With r2SCAN with HSE06 band edges, we obtain for Nb_Ti in tetragonal lead(II) titanate in P4mm, tetragonal (with the pure elements as reservoirs) (remark: not checked against measurements) a formation energy with Fermi level in mid gap of 0.70 eV and a most stable charge with Fermi level in mid gap of 1 e. Calculations on a 3-atom In cluster on W(110) (lowest form found, unreacted with the surface) with PBEsol (remark: the same calculation in r2SCAN+rVV10 missed its lab check) yield a binding energy per atom against isolated adatoms (positive if bound) of 0.18 eV, an energy to detach one atom as an isolated adatom of 0.29 eV and a binding energy per atom against free atoms (positive if bound) of 3.49 eV. Calculations on the Mn_Al-H_i pair in aluminium in Fm-3m, cubic (108-site supercell, 1.70 Å apart, sharing 4 host neighbours, H beside 5 Al) with r²SCAN (remark: not checked against measurements; the functionals find different magnetic states; may not be converged with the k-mesh) yield a binding energy (positive if they attract) of 0.087 eV. With rev-vdW-DF2, we obtain for AlMe2(OiPr) adsorbed on bare cubic TaN(100), distorted (coverage 0.65 per nm², intact) (remark: the same calculation in r2SCAN+rVV10 missed its lab check; the thin slab distorts; counts from the monomer, though the vapour can be largely dimers; the surface is metastable, as it has a lower form) an adsorption energy (negative if bound) of -2.89 eV. With r2SCAN+rVV10, we obtain for a 2-atom Au cluster on bare GaN(10-10) (lowest flat-lying form) a shortest Au-Au distance within the cluster of 2.55 Å, a shortest distance to a surface N atom of 2.13 Å, a net Bader charge on the cluster of -0.16 e, a net Hirshfeld spin moment on the cluster of 0.0 μB and an adhesion energy against the free cluster frozen in this shape (positive if bound) of 3.36 eV. With optB88-vdW on rev-vdW-DF2 geometries, we obtain for an ordered monolayer of the thiol C2H6S (R-SH → RS* + H*, R = ethyl, H* on a surface anion) on pristine (0001) face of the α polymorph of Al2O3 (5.11 molecules per nm², 1 per cell) (remark: this kind of calculation missed its lab check; such changes were mostly too negative) a change in work function on coating (the step in the vacuum level, with no band bending) of 0.53 eV. Calculations on a free-standing ZrO2 slab (parent phase: tetragonal P42/nmc, orientation: (101), cation layers: 6) (indexed on a 3.6 × 3.6 × 5.2 Å cell, bare, doped with 1 La for Zr and 1 interstitial H per 45 Å² cell, dopants in the outermost cation layer) with PBEsol on r2SCAN+rVV10 geometries (remark: the same calculation in r2SCAN+rVV10 missed its lab check) yield a segregation energy from the film's middle (negative if favorable) of -2.385 eV per La. Calculations on the gas-phase dissociation CuCp(OH)⁻ (rearranged) → Cu(OH) + Cp⁻ with ωB97M-V//ωB97X-D3(BJ) (remark: not checked against measurements; the double hybrid and the other functionals disagree) yield a dissociation energy at 0 K of 2.55 eV. Calculations on the gas-phase protolysis Rh(CH2CHCH2)(CO)2 + CH3OH → Rh(CH3O)(CO)2 + CH3CHCH2 with transition-state theory with Eckart tunneling on r2SCAN-D4//ωB97X-D3(BJ) (remark: the same calculation in ωB97M-V missed its lab check on rates) yield a log10 of the rate constant in cm³ molecule⁻¹ s⁻¹ (100 °C, high-pressure limit) of -20.7, a log10 of the rate constant in cm³ molecule⁻¹ s⁻¹ (200 °C, high-pressure limit) of -18.2, a log10 of the rate constant in cm³ molecule⁻¹ s⁻¹ (300 °C, high-pressure limit) of -17.3 and a log10 of the rate constant in cm³ molecule⁻¹ s⁻¹ (400 °C, high-pressure limit) of -16.8. Calculations on gaseous FeO(OH)2⁻ (sextet, anion of: dihydroxooxoiron) with B2GP-PLYP-D3(BJ)//ωB97X-D3(BJ) yield an electronic energy of the quartet relative to the sextet of 0.92 eV. With PBEsol, we obtain for interstitial N in a stack of monoclinic HfO2(001) between Ti3AlC(001) electrodes (in the electrode's outer plane at interface 1, 7.5×10¹³ per cm²) (remark: one site in one model; not checked against measurements) a formation energy at the electrode's Fermi level (against N2 molecules) of -2.81 eV. With r²SCAN, we obtain for an O atom (bonded to 3 In and 1 Ga; 2.70 Å from the defect) at interstitial H (charge -1; as a hydroxyl; nearest metals Ga at 2.3 Å, Ga at 2.4 Å, Ga at 2.7 Å, Zn at 2.7 Å and Zn at 2.7 Å) in a-InGaZnO4 (remark: such values missed their lab check; a learned potential made the glass; the structure isn't a minimum in HSE06; it may ionize in a larger cell; metals trap two of the electrons, and in HSE06 such forms are almost never as stable as charge +1; includes a lasting rearrangement of the glass) a quadrupole coupling C_Q of ¹⁷O of -2.10 MHz and a field-gradient asymmetry η of 0.49.